Calculated properties

Q³ α-cristobalite SiO2(101) surface (4.9 SiOH nm⁻²), band of the Mo-O stretch of O bonded to Mo (one mode per cell) at the reacting site before the step O-MoOCl3* + NH3 → O-MoOCl2(NH2)* + HCl (earlier: MoOCl4 binds at O-H and loses Cl as HCl), 1.6 nm² cell by r²SCAN+rVV10 => avg. bond length (stretching bonds) 1.652 angstrom, k∥ (Cartesian, interatomic, along the bond) 55.6 eV/Å²